amorphous In-Ga-Zn-O (In:Ga:Zn = 4:2:3), O atom (bonded to 2 In and 2 Zn; 3.57 Å from the defect) at an O vacancy holding two H (charge +2; as one H on metal and a hydroxyl; the missing O was bonded to 4 In; nearest metals In at 2.1 Å, In at 2.3 Å, In at 2.6 Å, In at 2.6 Å and In at 3.3 Å)
functional: r²SCAN
remark: not checked against measurements; a learned potential made the glass; without the cell's charged background, about 0.2 eV higher per unit of positive charge; with the core hole its sign may differ
initial-state O 1s binding-energy shift (relative to its element's mean in the defect-free film): -0.11 eV
initial-state O 1s binding-energy shift (relative to the same atom without the defect): 0.15 eV

a-InGaZnO4 model prepared by cooling at 270 K/ps, O atom (of a hydroxyl; neighbours Ga at 1.85 Å (which has 4 O), Zn at 1.99 Å (4 O); H at 0.975 Å; 0.98 Å from the defect) at an O vacancy holding two H (charge +2; as one H on metal and a hydroxyl; the missing O was bonded to 1 In, 1 Ga and 2 Zn; nearest metals Ga at 1.8 Å, In at 2.1 Å, Zn at 2.4 Å, Zn at 2.5 Å and In at 3.5 Å)
functional: r²SCAN
remark: not checked against measurements; a learned potential made the glass; without the cell's charged background, about 0.2 eV higher per unit of positive charge; with the core hole its sign may differ
initial-state O 1s binding-energy shift (relative to its element's mean in the defect-free film): 1.06 eV
initial-state O 1s binding-energy shift (relative to the same atom without the defect): 1.50 eV

amorphous InGaO_x (In/Ga = 2/1), O atom (bonded to 3 In and 1 Ga; 2.99 Å from the defect) at an O vacancy (charge 0; the missing O was bonded to 4 In; nearest metals In at 1.9 Å, In at 2.1 Å, In at 2.2 Å, In at 2.6 Å and In at 3.6 Å)
functional: r²SCAN
remark: not checked against measurements; a learned potential made the glass; it may ionize in a larger cell; with the core hole its sign may differ
initial-state O 1s binding-energy shift (relative to its element's mean in the defect-free film): 0.09 eV
initial-state O 1s binding-energy shift (relative to the same atom without the defect): -0.01 eV

amorphous InZnO_x (In/Zn = 1/1), O atom (bonded to 2 In and 2 Zn; 3.87 Å from the defect) at an O vacancy holding two H (charge +2; as one H on metal and a hydroxyl; the missing O was bonded to 2 In and 1 Zn; nearest metals Zn at 1.9 Å, In at 2.0 Å, In at 2.3 Å, In at 3.2 Å and In at 3.4 Å)
functional: r²SCAN
remark: not checked against measurements; a learned potential made the glass; without the cell's charged background, about 0.2 eV higher per unit of positive charge; with the core hole its sign may differ
initial-state O 1s binding-energy shift (relative to its element's mean in the defect-free film): -0.53 eV
initial-state O 1s binding-energy shift (relative to the same atom without the defect): -0.07 eV

amorphous InGaO_x (In/Ga = 1/5), O atom (bonded to 1 In and 2 Ga; to 2 In and 2 Ga without the defect; 2.45 Å from the defect) at an O vacancy (charge +2; the missing O was bonded to 1 In and 3 Ga; nearest metals In at 2.0 Å, Ga at 2.2 Å, Ga at 2.4 Å, Ga at 2.8 Å and Ga at 3.3 Å)
functional: r²SCAN
remark: not checked against measurements; a learned potential made the glass; includes a lasting rearrangement of the glass; without the cell's charged background, about 0.2 eV higher per unit of positive charge; with the core hole its sign may differ
initial-state O 1s binding-energy shift (relative to its element's mean in the defect-free film): 0.75 eV
initial-state O 1s binding-energy shift (relative to the same atom without the defect): 0.45 eV

amorphous In-Ga-Zn-O (In:Ga:Zn = 3:1:2), O atom (bonded to 2 In and 1 Ga; 2.91 Å from the defect) at an O vacancy holding one H (charge -1; as H on metal; the missing O was bonded to 4 In; nearest metals In at 1.9 Å, In at 2.0 Å, In at 2.3 Å, In at 2.3 Å and Ga at 3.5 Å)
functional: r²SCAN
remark: not checked against measurements; a learned potential made the glass; metals trap two of the electrons, and in HSE06 such forms are almost never as stable as charge +1; without the cell's charged background, about 0.2 eV higher per unit of positive charge; with the core hole its sign may differ
initial-state O 1s binding-energy shift (relative to its element's mean in the defect-free film): -0.41 eV
initial-state O 1s binding-energy shift (relative to the same atom without the defect): -0.06 eV

amorphous In-Ga-Zn oxide (In:Ga:Zn = 1:2:1), O atom (bonded to 3 In and 1 Zn; 3.80 Å from the defect) at an O vacancy (charge +2; the missing O was bonded to 1 In, 1 Ga and 1 Zn; nearest metals Zn at 2.1 Å, Ga at 2.7 Å, In at 2.9 Å, Zn at 3.4 Å and Ga at 3.5 Å)
functional: r²SCAN
remark: not checked against measurements; a learned potential made the glass; includes a lasting rearrangement of the glass; without the cell's charged background, about 0.2 eV higher per unit of positive charge; with the core hole its sign may differ
initial-state O 1s binding-energy shift (relative to its element's mean in the defect-free film): 0.39 eV
initial-state O 1s binding-energy shift (relative to the same atom without the defect): 0.12 eV

amorphous In-Ga-Zn-O (In:Ga:Zn = 2:1:1), O atom (bonded to 2 In and 2 Zn; 2.68 Å from the defect) at an O vacancy (charge 0; the missing O was bonded to 2 In, 1 Ga and 1 Zn; nearest metals Zn at 1.4 Å, In at 2.3 Å, In at 2.4 Å, Ga at 2.4 Å and Zn at 3.5 Å)
functional: r²SCAN
remark: not checked against measurements; a learned potential made the glass; it may ionize in a larger cell; with the core hole its sign may differ
initial-state O 1s binding-energy shift (relative to its element's mean in the defect-free film): 0.19 eV
initial-state O 1s binding-energy shift (relative to the same atom without the defect): 0.46 eV

amorphous In-Ga-Zn-O (In:Ga:Zn = 1:1:2), O atom (bonded to 2 Ga and 1 Zn; 3.39 Å from the defect) at an O vacancy (charge +2; the missing O was bonded to 1 In, 1 Ga and 2 Zn; nearest metals Zn at 2.4 Å, In at 2.5 Å, Zn at 2.7 Å, Zn at 2.9 Å and Ga at 3.0 Å)
functional: r²SCAN
remark: not checked against measurements; a learned potential made the glass; includes a lasting rearrangement of the glass; without the cell's charged background, about 0.2 eV higher per unit of positive charge; with the core hole its sign may differ
initial-state O 1s binding-energy shift (relative to its element's mean in the defect-free film): 0.35 eV
initial-state O 1s binding-energy shift (relative to the same atom without the defect): 0.12 eV

amorphous Ga-Zn oxide (Ga:Zn = 5:1), O atom (bonded to 3 Ga; 3.44 Å from the defect) at interstitial H (charge -1; as H on metal; nearest metals Ga at 1.7 Å, Ga at 2.0 Å, Ga at 2.2 Å, Ga at 2.7 Å and Ga at 2.9 Å)
functional: r²SCAN
remark: not checked against measurements; a learned potential made the glass; usually not the lowest form at this charge; without the cell's charged background, about 0.2 eV higher per unit of positive charge; with the core hole its sign may differ
initial-state O 1s binding-energy shift (relative to its element's mean in the defect-free film): -0.81 eV
initial-state O 1s binding-energy shift (relative to the same atom without the defect): -0.34 eV

amorphous In-Ga-Zn-O (In:Ga:Zn = 2:1:2), O atom (bonded to 1 In, 1 Ga and 2 Zn; 3.67 Å from the defect) at interstitial H (charge +1; as a hydroxyl; nearest metals Zn at 2.4 Å, Zn at 2.5 Å, In at 2.8 Å, Ga at 3.0 Å and In at 3.1 Å)
functional: r²SCAN
remark: not checked against measurements; a learned potential made the glass; without the cell's charged background, about 0.2 eV higher per unit of positive charge; with the core hole its sign may differ
initial-state O 1s binding-energy shift (relative to its element's mean in the defect-free film): 0.06 eV
initial-state O 1s binding-energy shift (relative to the same atom without the defect): 0.03 eV

amorphous GaZnO_x (Ga/Zn = 2/1), O atom (bonded to 2 Ga and 1 Zn; 2.62 Å from the defect) at an O vacancy holding one H (charge +1; as H on metal; the missing O was bonded to 2 Ga and 1 Zn; nearest metals Ga at 1.8 Å, Zn at 2.2 Å, Ga at 2.8 Å, Ga at 3.1 Å and Ga at 3.3 Å)
functional: r²SCAN
remark: not checked against measurements; a learned potential made the glass; without the cell's charged background, about 0.2 eV higher per unit of positive charge; with the core hole its sign may differ
initial-state O 1s binding-energy shift (relative to its element's mean in the defect-free film): 0.18 eV
initial-state O 1s binding-energy shift (relative to the same atom without the defect): 0.17 eV

amorphous GaZnO_x (Ga/Zn = 1/5), O atom (bonded to 4 Zn; 3.89 Å from the defect) at an O vacancy holding one H (charge -1; as H on metal; the missing O was bonded to 4 Zn; nearest metals Zn at 1.8 Å, Zn at 1.8 Å, Zn at 2.2 Å, Zn at 2.7 Å and Zn at 3.3 Å)
functional: r²SCAN
remark: not checked against measurements; a learned potential made the glass; metals trap two of the electrons, and in HSE06 such forms are almost never as stable as charge +1; without the cell's charged background, about 0.2 eV higher per unit of positive charge; with the core hole its sign may differ
initial-state O 1s binding-energy shift (relative to its element's mean in the defect-free film): 0.07 eV
initial-state O 1s binding-energy shift (relative to the same atom without the defect): -0.08 eV

amorphous In-Ga-Zn-O (In:Ga:Zn = 1:3:2), O atom (bonded to 1 Ga and 3 Zn; 2.82 Å from the defect) at an O vacancy (charge 0; the missing O was bonded to 1 In, 1 Ga and 2 Zn; nearest metals Ga at 1.4 Å, Zn at 1.4 Å, In at 2.5 Å, Zn at 2.7 Å and Zn at 3.4 Å)
functional: r²SCAN
remark: not checked against measurements; a learned potential made the glass; with the core hole its sign may differ
initial-state O 1s binding-energy shift (relative to its element's mean in the defect-free film): 0.33 eV
initial-state O 1s binding-energy shift (relative to the same atom without the defect): -0.01 eV

amorphous InGaO_x (In/Ga = 1/1), O atom (of a hydroxyl; neighbours Ga at 1.87 Å (which has 4 O), Ga at 2.22 Å (4 O), In at 2.36 Å (6 O); H at 0.987 Å; 0.99 Å from the defect) at interstitial H (charge -1; as a hydroxyl; nearest metals Ga at 2.4 Å, Ga at 2.5 Å, In at 2.7 Å, In at 2.7 Å and Ga at 2.7 Å)
functional: r²SCAN
remark: not checked against measurements; a learned potential made the glass; metals trap two of the electrons, and in HSE06 such forms are almost never as stable as charge +1; includes a lasting rearrangement of the glass; without the cell's charged background, about 0.2 eV higher per unit of positive charge; with the core hole its sign may differ
initial-state O 1s binding-energy shift (relative to its element's mean in the defect-free film): 1.07 eV
initial-state O 1s binding-energy shift (relative to the same atom without the defect): 0.53 eV

amorphous In-Ga oxide (In:Ga = 3:1), O atom (bonded to 1 In and 2 Ga; 3.06 Å from the defect) at an O vacancy holding one H (charge +1; as H on metal; the missing O was bonded to 1 In and 2 Ga; nearest metals Ga at 1.8 Å, Ga at 2.2 Å, In at 2.3 Å, In at 3.2 Å and Ga at 3.2 Å)
functional: r²SCAN
remark: not checked against measurements; a learned potential made the glass; without the cell's charged background, about 0.2 eV higher per unit of positive charge; with the core hole its sign may differ
initial-state O 1s binding-energy shift (relative to its element's mean in the defect-free film): 0.08 eV
initial-state O 1s binding-energy shift (relative to the same atom without the defect): 0.21 eV

amorphous In-Ga-Zn-O (In:Ga:Zn = 4:1:1), O atom (bonded to 3 In and 1 Zn; 3.55 Å from the defect) at an O vacancy (charge +2; the missing O was bonded to 2 In and 2 Ga; nearest metals Ga at 2.2 Å, In at 2.3 Å, In at 2.5 Å, Ga at 2.8 Å and Zn at 3.3 Å)
functional: r²SCAN
remark: not checked against measurements; a learned potential made the glass; includes a lasting rearrangement of the glass; without the cell's charged background, about 0.2 eV higher per unit of positive charge; with the core hole its sign may differ
initial-state O 1s binding-energy shift (relative to its element's mean in the defect-free film): 0.70 eV
initial-state O 1s binding-energy shift (relative to the same atom without the defect): 0.04 eV

amorphous GaZnO_x (Ga/Zn = 1/1), O atom (bonded to 1 Ga and 3 Zn; 3.18 Å from the defect) at an O vacancy holding two H (charge +2; as one H on metal and a hydroxyl; the missing O was bonded to 2 Ga and 1 Zn; nearest metals Ga at 1.7 Å, Ga at 2.1 Å, Zn at 2.2 Å, Zn at 3.3 Å and Zn at 3.5 Å)
functional: r²SCAN
remark: not checked against measurements; a learned potential made the glass; without the cell's charged background, about 0.2 eV higher per unit of positive charge; with the core hole its sign may differ
initial-state O 1s binding-energy shift (relative to its element's mean in the defect-free film): 0.03 eV
initial-state O 1s binding-energy shift (relative to the same atom without the defect): -0.03 eV

amorphous In-Ga-Zn-O (In:Ga:Zn = 2:1:3), O atom (neighbours Ga at 1.84 Å (which has 4 O), Zn at 1.92 Å (2 O), Zn at 2.08 Å (5 O), Zn at 2.18 Å (4 O); 3.16 Å from the defect) at an O vacancy holding two H (charge 0; as two H on metals; the missing O was bonded to 1 In and 2 Zn; nearest metals Zn at 2.2 Å, In at 2.2 Å, Zn at 2.4 Å, In at 2.9 Å and Zn at 3.2 Å)
functional: r²SCAN
remark: not checked against measurements; a learned potential made the glass; with the core hole its sign may differ
initial-state O 1s binding-energy shift (relative to its element's mean in the defect-free film): 0.34 eV
initial-state O 1s binding-energy shift (relative to the same atom without the defect): 0.45 eV

amorphous In-Ga-Zn-O (In:Ga:Zn = 5:1:3), O atom (bonded to 4 Zn; 3.95 Å from the defect) at interstitial H (charge -1; as H on metal; nearest metals In at 1.8 Å, Zn at 1.9 Å, In at 2.7 Å, Zn at 2.8 Å and Zn at 3.6 Å)
functional: r²SCAN
remark: not checked against measurements; a learned potential made the glass; usually not the lowest form at this charge; without the cell's charged background, about 0.2 eV higher per unit of positive charge; with the core hole its sign may differ
initial-state O 1s binding-energy shift (relative to its element's mean in the defect-free film): -0.24 eV
initial-state O 1s binding-energy shift (relative to the same atom without the defect): -0.05 eV

amorphous In-Ga-Zn-O (In:Ga:Zn = 1:3:6), O atom (neighbours Zn at 1.88 Å (which has 4 O), Zn at 1.94 Å (3 O), In at 2.11 Å (5 O), Zn at 2.41 Å (5 O); 3.21 Å from the defect) at an O vacancy (charge 0; the missing O was bonded to 1 Ga and 3 Zn; nearest metals Zn at 1.5 Å, Zn at 1.6 Å, Zn at 1.9 Å, Ga at 2.6 Å and Zn at 3.1 Å)
functional: r²SCAN
remark: not checked against measurements; a learned potential made the glass; includes a lasting rearrangement of the glass; with the core hole its sign may differ
initial-state O 1s binding-energy shift (relative to its element's mean in the defect-free film): -0.34 eV
initial-state O 1s binding-energy shift (relative to the same atom without the defect): -0.68 eV

amorphous In-Ga-Zn-O (In:Ga:Zn = 1:1:4), O atom (bonded to 1 Ga and 3 Zn; 3.73 Å from the defect) at interstitial H (charge +1; as a hydroxyl; nearest metals In at 2.5 Å, Zn at 2.5 Å, Zn at 2.5 Å, Zn at 2.7 Å and In at 2.8 Å)
functional: r²SCAN
remark: not checked against measurements; a learned potential made the glass; includes a lasting rearrangement of the glass; without the cell's charged background, about 0.2 eV higher per unit of positive charge; with the core hole its sign may differ
initial-state O 1s binding-energy shift (relative to its element's mean in the defect-free film): -0.09 eV
initial-state O 1s binding-energy shift (relative to the same atom without the defect): 0.34 eV

amorphous In-Ga-Zn-O (In:Ga:Zn = 10:1:1), O atom (bonded to 3 In; 3.15 Å from the defect) at an O vacancy holding two H (charge +2; as one H on metal and a hydroxyl; the missing O was bonded to 4 In; nearest metals In at 2.1 Å, In at 2.2 Å, In at 2.3 Å, In at 2.3 Å and In at 3.4 Å)
functional: r²SCAN
remark: not checked against measurements; a learned potential made the glass; without the cell's charged background, about 0.2 eV higher per unit of positive charge; with the core hole its sign may differ
initial-state O 1s binding-energy shift (relative to its element's mean in the defect-free film): 0.01 eV
initial-state O 1s binding-energy shift (relative to the same atom without the defect): 0.13 eV

amorphous form of In2O3, O atom (bonded to 4 In; 3.04 Å from the defect) at interstitial H (charge -1; as H on metal; nearest metals In at 1.9 Å, In at 2.0 Å, In at 2.8 Å, In at 2.8 Å and In at 3.1 Å)
functional: r²SCAN
remark: not checked against measurements; a learned potential made the glass; usually not the lowest form at this charge; includes a lasting rearrangement of the glass; without the cell's charged background, about 0.2 eV higher per unit of positive charge; with the core hole its sign may differ
initial-state O 1s binding-energy shift (relative to its element's mean in the defect-free film): -0.11 eV
initial-state O 1s binding-energy shift (relative to the same atom without the defect): 0.01 eV